{"formula": "amorphous indium gallium zinc oxide (In:Ga:Zn = 4:1:1 in atomic ratio) with interstitial oxygen", "case": "charge 0, as a peroxide ion, with O bonded to Zn at 2.01 Å, In at 2.21 Å, In at 2.65 Å, and O bonded to In at 2.20 Å, In at 2.26 Å", "xc": "DFT (r2SCAN)", "remark": "a learned potential made the glass", "internuclear separation of the bonded O–O pair [angstrom]": 1.478, "highest local vibrational mode frequency of the defect (harmonic, frozen host) [cm⁻¹]": 864, "average net Bader charge on that O [e]": -0.70}